We ran DFT-r2SCAN on orthorhombic Pb3SnS3Se [No. 47] and found that its maximum zone-centre phonon frequency ω_max of the modelled cell is 205.1 1/cm.

When MgCdZn4S6 [P3m1] is calculated with PET-OMAD-S (machine-learned potential), the atomic volume is 21 Å³/atom.

We ran DFT-HSE06 on tetragonal niobium ruthenium silicide NbRuSi [No. 129] (same cell size and shape as NbCoSi) and found that its calculated band gap is 0.0 eV. When unstrained NbRuSi (TiFeSi type, oI36, Ima2) is measured, the band gap is 0 eV (a metal, no gap).

We ran MS-PBEl on orthorhombic intermetallic Mg2InSc3Cu6 [No. 71] (remark: doubtful: it includes the strain energy of another functional's geometry) and found that its formation energy per atom is -0.3 eV atom⁻¹.

We ran rev-vdW-DF2 on trigonal lanthanum scandium oxide La4Sc2O9 [No. 156] and found that its calculated band gap is 3.0 eV.

When tetragonal barium strontium tungsten oxide Ba2SrWO6 [No. 87] is calculated with DFT-HSE06, the calculated minimum direct band gap is 4.419 eV.

We ran PET-MAD-S 1.6 (machine-learned potential) on Be3ZnSe4 [P-43m] (+1% biaxial strain in the (110) plane) and found that its strain energy E_s is 1.876 meV/atom and its average in-plane normal stress (+ tensile, − compressive) is 1.592 GPa.

We ran DFT (LDA) on La2Cl3I3 [P-6] and found that its one-third of the trace of the high-frequency dielectric tensor is 5.116, its direction-averaged n(0) is 2.262 and its extraordinary minus ordinary refractive index is 0.056.